Task: estimate the HSE06 hybrid DFT result for the fluorine–vacancy complex (F_C–v_Si) in 4H-SiC (4H host, Si-sublattice h site and C-sublattice k site, +2 charge state, spin-3/2, near-Cs symmetry) (remark: a state with opposed spins is lower; not HSE06's ground state).
Answer: spin population summed over all C atoms 2.81 electrons, spin population summed over all F atoms 0.02 electrons and spin population summed over all Si atoms 0.17 electrons